First-principles data

MoSi2(10-11) surface reaction SiH2I2* → SiHI2* + H* (hexagonal crystal structure, Si-terminated slab); harmonic transition-state theory on optB88-vdW//rev-vdW-DF2 (remark: the same calculation in rev-vdW-DF2 missed its lab check on barriers; the saddle is mainly another motion than the bond's breaking; further bonds break past the saddle); log10 of the forward rate constant in s⁻¹ (200 °C) 10.1; log10 of the forward rate constant in s⁻¹ (300 °C) 10.4; log10 of the forward rate constant in s⁻¹ (400 °C) 10.7; log10 of the reaction probability per collision from the gas (300 °C) -0.5
dissociation of adsorbed HN(CH3)2 into adsorbed CH3NHCH2 and H on W(110); harmonic transition-state theory on r²SCAN+rVV10//rev-vdW-DF2 (remark: the same calculation in rev-vdW-DF2 missed its lab check on barriers); log10 of the forward rate constant in s⁻¹ (200 °C) 7.5; log10 of the forward rate constant in s⁻¹ (300 °C) 8.3; log10 of the forward rate constant in s⁻¹ (400 °C) 8.9; log10 of the backward rate constant in s⁻¹ (300 °C, per site at unit coverages) -0.6; log10 of the reaction probability per collision from the gas (300 °C) 0.0
the reaction Ti(CH3)CpCl2* + H* → TiCpCl2* + CH4* on Al-terminated γ-TiAl(110); harmonic transition-state theory on RPBE//rev-vdW-DF2 (remark: the barrier may be far too high, as the path may not begin at the reactant's lowest pose); log10 of the forward rate constant in s⁻¹ (200 °C, per site at unit coverages) -0.6; log10 of the forward rate constant in s⁻¹ (300 °C, per site at unit coverages) 1.9; log10 of the forward rate constant in s⁻¹ (400 °C, per site at unit coverages) 3.6
AlFI2(ads) → AlI2(ads) + F(ads) on NiAl(110) with mixed Al/Ni termination; harmonic transition-state theory on RPBE//rev-vdW-DF2 (remark: a bond is so stretched that an adsorbate may be little more than its pieces); log10 of the forward rate constant in s⁻¹ (200 °C) 6.2; log10 of the forward rate constant in s⁻¹ (300 °C) 7.4; log10 of the forward rate constant in s⁻¹ (400 °C) 8.3
elementary step SiH3F* + * → SiH2F* + H* on CoSi2(111) with Si termination; harmonic transition-state theory on r²SCAN+rVV10//rev-vdW-DF2 (remark: the same calculation in rev-vdW-DF2 missed its lab check on barriers); log10 of the forward rate constant in s⁻¹ (200 °C) 8.9; log10 of the forward rate constant in s⁻¹ (300 °C) 9.3; log10 of the forward rate constant in s⁻¹ (400 °C) 9.7; log10 of the backward rate constant in s⁻¹ (300 °C, per site at unit coverages) -0.7; log10 of the reaction probability per collision from the gas (300 °C) -3.4
reaction cyclo[C(CH3)(NCH3)N(CH3)Si]* → SiN(C(CH3)(NCH3))(CH3)* on Ru(10-11); harmonic transition-state theory on RPBE//rev-vdW-DF2 (remark: a pose with a barely broken bond is lower; DFT didn't follow the whole path); log10 of the forward rate constant in s⁻¹ (200 °C) 5.9; log10 of the forward rate constant in s⁻¹ (300 °C) 7.1; log10 of the forward rate constant in s⁻¹ (400 °C) 7.9
AlO_ads → Al_ads + O_ads on the (321) surface of molybdenum; harmonic transition-state theory on RPBE//rev-vdW-DF2; log10 of the forward rate constant in s⁻¹ (200 °C) 3.6; log10 of the forward rate constant in s⁻¹ (300 °C) 5.3; log10 of the forward rate constant in s⁻¹ (400 °C) 6.4; log10 of the backward rate constant in s⁻¹ (300 °C, per site at unit coverages) 6.8
CH2CHCH2(ads) → CH2CCH2(ads) + H(ads) on Al-terminated θ-phase CuAl2(001); harmonic transition-state theory on r²SCAN+rVV10//rev-vdW-DF2 (remark: the same calculation in rev-vdW-DF2 missed its lab check on barriers); log10 of the forward rate constant in s⁻¹ (200 °C) 0.1; log10 of the forward rate constant in s⁻¹ (300 °C) 2.4; log10 of the forward rate constant in s⁻¹ (400 °C) 4.1; log10 of the backward rate constant in s⁻¹ (300 °C, per site at unit coverages) 4.4
c-[C(O)CCHCHCH]* → CHCHCHCCO* on Cu(111); harmonic transition-state theory on rev-vdW-DF2 (remark: this method missed its lab check on barriers); log10 of the forward rate constant in s⁻¹ (200 °C) -0.4; log10 of the forward rate constant in s⁻¹ (300 °C) 2.2; log10 of the forward rate constant in s⁻¹ (400 °C) 3.9; log10 of the backward rate constant in s⁻¹ (300 °C) 5.8
reaction chain-C6* → 2 CCC* on Si-terminated tetragonal WSi2(112), chain-C6: a chain of bare carbon atoms; harmonic transition-state theory on RPBE//rev-vdW-DF2; log10 of the forward rate constant in s⁻¹ (200 °C) -12.4; log10 of the forward rate constant in s⁻¹ (300 °C) -7.8; log10 of the forward rate constant in s⁻¹ (400 °C) -4.6
dissociation of adsorbed SiH2Cl into adsorbed SiH2 and Cl on Rh(211); harmonic transition-state theory on r²SCAN+rVV10//rev-vdW-DF2 (remark: the same calculation in rev-vdW-DF2 missed its lab check on barriers; a bond is so stretched that an adsorbate may be little more than its pieces; the slab's lower magnetic state isn't used); log10 of the forward rate constant in s⁻¹ (200 °C) 11.9; log10 of the forward rate constant in s⁻¹ (300 °C) 12.0; log10 of the forward rate constant in s⁻¹ (400 °C) 12.0
reaction Ni(CH3N(CH3)CH2C(CH3)O)(dmap)* → Ni(dmap)* + CH3N(CH3)CH2C(CH3)O* on Si-terminated NiSi2(111), dmap: 1-dimethylamino-2-propoxide; harmonic transition-state theory on RPBE//rev-vdW-DF2; log10 of the forward rate constant in s⁻¹ (200 °C) 8.7; log10 of the forward rate constant in s⁻¹ (300 °C) 9.5; log10 of the forward rate constant in s⁻¹ (400 °C) 10.0; log10 of the backward rate constant in s⁻¹ (300 °C, per site at unit coverages) -1.7
the reaction BHCl* → BCl* + H* on Ir(111); harmonic transition-state theory on RPBE//rev-vdW-DF2 (remark: the saddle is mainly another motion than the bond's breaking); log10 of the forward rate constant in s⁻¹ (200 °C) 11.8; log10 of the forward rate constant in s⁻¹ (300 °C) 12.0; log10 of the forward rate constant in s⁻¹ (400 °C) 12.2; log10 of the backward rate constant in s⁻¹ (300 °C, per site at unit coverages) 1.4
surface reaction SiIN(CH3)2(ads) → SiN(CH3)2(ads) + I(ads) on C49-TiSi2(021) with Si termination (lattice parameters a < c < b); harmonic transition-state theory on rev-vdW-DF2 (remark: this method missed its lab check on barriers); log10 of the forward rate constant in s⁻¹ (200 °C) 10.9; log10 of the forward rate constant in s⁻¹ (300 °C) 11.5; log10 of the forward rate constant in s⁻¹ (400 °C) 11.9; log10 of the backward rate constant in s⁻¹ (300 °C, per site at unit coverages) 4.3
reaction NH* + O* → OH* + N* on N-terminated ε-TaN(10-11); harmonic transition-state theory on rev-vdW-DF2 (remark: this method missed its lab check on barriers; a much lower path may exist); log10 of the forward rate constant in s⁻¹ (200 °C, per site at unit coverages) -8.4; log10 of the forward rate constant in s⁻¹ (300 °C, per site at unit coverages) -4.7; log10 of the forward rate constant in s⁻¹ (400 °C, per site at unit coverages) -2.1; log10 of the backward rate constant in s⁻¹ (300 °C, per site at unit coverages) 4.6
surface reaction AlH(CH3)2* + TaF5* ⟶ AlH(CH3)2F* + TaF4* on the Al-terminated Al3Ta(110) slab; harmonic transition-state theory on r²SCAN+rVV10//rev-vdW-DF2 (remark: the same calculation in rev-vdW-DF2 missed its lab check on barriers); log10 of the forward rate constant in s⁻¹ (200 °C, per site at unit coverages) 5.2; log10 of the forward rate constant in s⁻¹ (300 °C, per site at unit coverages) 6.7; log10 of the forward rate constant in s⁻¹ (400 °C, per site at unit coverages) 7.7; log10 of the backward rate constant in s⁻¹ (300 °C, per site at unit coverages) 3.4
CH3CH2CH2(ads) → CH3CHCH2(ads) + H(ads) on NiSi(111) with mixed Ni/Si termination; harmonic transition-state theory on r²SCAN+rVV10//rev-vdW-DF2 (remark: the same calculation in rev-vdW-DF2 missed its lab check on barriers; the barrier may be too low, as DFT didn't follow the whole path); log10 of the forward rate constant in s⁻¹ (200 °C) -1.3; log10 of the forward rate constant in s⁻¹ (300 °C) 1.1; log10 of the forward rate constant in s⁻¹ (400 °C) 2.9; log10 of the backward rate constant in s⁻¹ (300 °C, per site at unit coverages) -1.4
the reaction Ti(NH)I2* → Ti(NH)I* + I* on N/Ti-terminated TiN(100); harmonic transition-state theory on rev-vdW-DF2 (remark: this method missed its lab check on barriers; no saddle was found on the path); log10 of the forward rate constant in s⁻¹ (200 °C) 4.0; log10 of the forward rate constant in s⁻¹ (300 °C) 5.7; log10 of the forward rate constant in s⁻¹ (400 °C) 6.9; log10 of the backward rate constant in s⁻¹ (300 °C, per site at unit coverages) 12.6
the reaction MoO(HCl)(NH)* → MoO(NH)* + HCl* on Mo/N-terminated β-Mo2N(001); harmonic transition-state theory on r²SCAN+rVV10//rev-vdW-DF2 (remark: the same calculation in rev-vdW-DF2 missed its lab check on barriers; the barrier may be far too high, as the path may not begin at the reactant's lowest pose; only an estimate, as no saddle converged); log10 of the forward rate constant in s⁻¹ (200 °C) 2.1; log10 of the forward rate constant in s⁻¹ (300 °C) 4.0; log10 of the forward rate constant in s⁻¹ (400 °C) 5.2; log10 of the backward rate constant in s⁻¹ (300 °C, per site at unit coverages) 2.7
the reaction CH3CHNCH3* → CH3CNCH3* + H* on Sc/Si-terminated ScSi(010) (axes c < a < b); harmonic transition-state theory on r²SCAN+rVV10//rev-vdW-DF2 (remark: the same calculation in rev-vdW-DF2 missed its lab check on barriers; the program warned about an electronic state); log10 of the forward rate constant in s⁻¹ (200 °C) 7.0; log10 of the forward rate constant in s⁻¹ (300 °C) 8.1; log10 of the forward rate constant in s⁻¹ (400 °C) 8.9; log10 of the backward rate constant in s⁻¹ (300 °C, per site at unit coverages) 6.4; log10 of the reaction probability per collision from the gas (300 °C) 0.0
the reaction Al(CH3)2F* → Al(CH3)2* + F* on Al/Co-terminated CoAl(110); harmonic transition-state theory on rev-vdW-DF2 (remark: this method missed its lab check on barriers); log10 of the forward rate constant in s⁻¹ (200 °C) 8.0; log10 of the forward rate constant in s⁻¹ (300 °C) 9.0; log10 of the forward rate constant in s⁻¹ (400 °C) 9.6; log10 of the backward rate constant in s⁻¹ (300 °C, per site at unit coverages) 11.7; log10 of the reaction probability per collision from the gas (300 °C) 0.0
surface reaction CH2CCHCCH2* → CH2CCHCCH* + H* on the Si-terminated PtSi(011) surface (axes b < a < c); harmonic transition-state theory on optB88-vdW//rev-vdW-DF2 (remark: the same calculation in rev-vdW-DF2 missed its lab check on barriers); log10 of the forward rate constant in s⁻¹ (200 °C) -1.8; log10 of the forward rate constant in s⁻¹ (300 °C) 0.7; log10 of the forward rate constant in s⁻¹ (400 °C) 2.4; log10 of the backward rate constant in s⁻¹ (300 °C, per site at unit coverages) -2.0
dissociation of adsorbed PF into adsorbed F and P on Co/Si-terminated CoSi(100); harmonic transition-state theory on r²SCAN+rVV10//rev-vdW-DF2 (remark: the same calculation in rev-vdW-DF2 missed its lab check on barriers; the slab's lower magnetic state isn't used); log10 of the forward rate constant in s⁻¹ (200 °C) 10.2; log10 of the forward rate constant in s⁻¹ (300 °C) 10.6; log10 of the forward rate constant in s⁻¹ (400 °C) 10.9; log10 of the backward rate constant in s⁻¹ (300 °C, per site at unit coverages) -0.2
the reaction CH3C* → CH3* + C* on Si-terminated NbSi2(10-12); harmonic transition-state theory on rev-vdW-DF2 (remark: this method missed its lab check on barriers; the surface itself rearranges); log10 of the forward rate constant in s⁻¹ (200 °C) -8.8; log10 of the forward rate constant in s⁻¹ (300 °C) -4.9; log10 of the forward rate constant in s⁻¹ (400 °C) -2.2; log10 of the backward rate constant in s⁻¹ (300 °C, per site at unit coverages) -2.6
the reaction CHNH* → HCN* + H* on Ni(111); harmonic transition-state theory on r²SCAN+rVV10//rev-vdW-DF2 (remark: the same calculation in rev-vdW-DF2 missed its lab check on barriers); log10 of the forward rate constant in s⁻¹ (200 °C) 2.4; log10 of the forward rate constant in s⁻¹ (300 °C) 4.4; log10 of the forward rate constant in s⁻¹ (400 °C) 5.8; log10 of the backward rate constant in s⁻¹ (300 °C, per site at unit coverages) 0.6
the reaction CHCHCH2O* → CCHCH2O* + H* on Co(0001); harmonic transition-state theory on rev-vdW-DF2 (remark: this method missed its lab check on barriers); log10 of the forward rate constant in s⁻¹ (200 °C) 11.4; log10 of the forward rate constant in s⁻¹ (300 °C) 11.7; log10 of the forward rate constant in s⁻¹ (400 °C) 12.0; log10 of the backward rate constant in s⁻¹ (300 °C, per site at unit coverages) 8.6
elementary step Al(CH3)F2* + * → Al(CH3)F* + F* on RuAl(100) with Al termination; harmonic transition-state theory on optB88-vdW//rev-vdW-DF2 (remark: the same calculation in rev-vdW-DF2 missed its lab check on barriers); log10 of the forward rate constant in s⁻¹ (200 °C) 2.6; log10 of the forward rate constant in s⁻¹ (300 °C) 4.6; log10 of the forward rate constant in s⁻¹ (400 °C) 5.9; log10 of the backward rate constant in s⁻¹ (300 °C, per site at unit coverages) 10.4; log10 of the reaction probability per collision from the gas (300 °C) 0.0
the reaction Ti(C2H5)(CH3)Cl2* + H* → Ti(CH3)Cl2* + C2H6* on Al-terminated Al3Ti(110); harmonic transition-state theory on RPBE//rev-vdW-DF2; log10 of the forward rate constant in s⁻¹ (200 °C, per site at unit coverages) 7.1; log10 of the forward rate constant in s⁻¹ (300 °C, per site at unit coverages) 8.3; log10 of the forward rate constant in s⁻¹ (400 °C, per site at unit coverages) 9.1; log10 of the backward rate constant in s⁻¹ (300 °C, per site at unit coverages) -1.1
OH(ad) → H(ad) + O(ad) on IrSi(011) (Si termination, b < a < c); harmonic transition-state theory on rev-vdW-DF2 (remark: this method missed its lab check on barriers); log10 of the forward rate constant in s⁻¹ (200 °C) -1.1; log10 of the forward rate constant in s⁻¹ (300 °C) 1.3; log10 of the forward rate constant in s⁻¹ (400 °C) 3.0; log10 of the backward rate constant in s⁻¹ (300 °C, per site at unit coverages) 10.2
CH3NCH2(ads) → CH3NCH(ads) + H(ads) on RhAl(110) with mixed Al/Rh termination; harmonic transition-state theory on RPBE//rev-vdW-DF2; log10 of the forward rate constant in s⁻¹ (200 °C) 11.5; log10 of the forward rate constant in s⁻¹ (300 °C) 11.8; log10 of the forward rate constant in s⁻¹ (400 °C) 12.1; log10 of the backward rate constant in s⁻¹ (300 °C, per site at unit coverages) 7.3; log10 of the reaction probability per collision from the gas (300 °C) -3.8
elementary step SiHCl* → SiH* + Cl* on the Si-terminated (210) surface of HfSi (cell with b < c < a); harmonic transition-state theory on RPBE//rev-vdW-DF2; log10 of the forward rate constant in s⁻¹ (200 °C) 11.1; log10 of the forward rate constant in s⁻¹ (300 °C) 11.4; log10 of the forward rate constant in s⁻¹ (400 °C) 11.5; log10 of the backward rate constant in s⁻¹ (300 °C, per site at unit coverages) 9.4